AgAuCa2Se2Te4Y2 (#38) was studied in SevenNet-0 (machine-learned potential) (remark: without LO-TO splitting), where its ω_max(Γ) equals 148 cm⁻¹.
Al3N2P (#156) was studied in HISS (remark: doubtful), where its computed bandgap energy equals 0.40 eV.
Within BEEF-vdW, AsN2STi4 (#187) is found to have an E_form of -1.39 eV per atom.
Within GGA-PBEsol, Be4CdTe5 (#119) (uniaxial strain ε = -0.8% along [001]) is found to have a mean atomic volume of 24.1 Å3/atom.
Ti2C (P42/mnm) was studied in HSE06 hybrid DFT, where its computed bandgap energy equals 0.00 eV.
Within PET-OMAD-S (machine-learned potential), Ga4PN3 (Cm) is found to have a shear modulus (VRH average) of 65.61 GPa, a Hill-averaged Young's modulus of 169.8 GPa, a highest Γ-point phonon frequency of the simulation cell of 588.2 cm⁻¹, a formation energy referenced to the P63mc phases of GaN and GaP of 201.8 meV per atom, a VRH Poisson's ratio of 0.294 and a Vickers hardness (empirical model) of 9.908 GPa.
Within GAM, AsGa6P2Sb3 (#156) (uniaxial strain ε = +3.6% along [0001]) is found to have a mean atomic volume of 27.4 Å3/atom.
Within r2SCAN+rVV10, Ge3In2S6 (#160) is found to have an E_form of -0.49 eV per atom.